r2SCAN+rVV10 gives Zn/La co-doped SrHfO3 perovskite (1 Zn replacing Hf and 2 La replacing Sr per 8 f.u.) (lowest-energy config. found, stress σ = 0, s.g. P1) (remark: not checked against measurements) an effective coordination number of La of 7.5, a largest La displacement magnitude u_max from ideal positions of 0.35 Å, a mean bond distance around Hf of 2.077 Å, a smallest nearest-neighbor distance around Hf of 2.011 Å, an effective coordination number of Hf of 6 and a largest Hf displacement magnitude u_max from ideal positions of 0.03 Å.